First-principles data

compound & space group & system & functional & remark & isotropic ⁹¹Zr hyperfine coupling a [MHz] \\
\hline
monoclinic ZrO2 & P21/c & C on O's site next to Hf on Zr's site, charge -1, spin 1/2, on the O site with 4 Zr at a mean 2.21 Å, about C1 symmetry, nucleus: Zr with 6 O at 2.05 to 2.31 Å and 1 C at 2.27 Å, 2.27 Å from the atom with the most spin & hybrid DFT (HSE06) & this charge is never the stable one; the isotropic part is numerically unsure by about 3 MHz; the isotropic part lacks core polarization & -88.9 \\